| Compound | Space group | Theory | Result |
|---|---|---|---|
| Ga1 Hf2 Pd2 Sb1 | I4̄2d | r²SCAN | average second-order on-site IFC of Hf atoms 175 N/m; average second-order on-site IFC of Pd atoms 169 N/m; average second-order on-site IFC of Ga atoms 108 N/m; average second-order on-site IFC of Sb atoms 172 N/m |
| NiGeO2 | P1 | r2SCAN+U | theoretical density 5.40 g/cm3 |
| Ca2 O8 Pt3 | R3̄m | r²SCAN | lattice vibrational free energy at 50 K 71 meV atom⁻¹; lattice vibrational free energy at 100 K 70 meV atom⁻¹; lattice vibrational free energy at 200 K 62 meV atom⁻¹; lattice vibrational free energy at 298 K 47 meV atom⁻¹; lattice vibrational free energy at 600 K -33 meV atom⁻¹; lattice vibrational free energy at 1000 K -193 meV atom⁻¹ |
| As2 Pd2 Pr1 | I4/mmm | r²SCAN | superconducting transition temperature for μ* = 0.10 without 4f moments 1.8 K; superconducting transition temperature for μ* = 0.16 without 4f moments 0.75 K |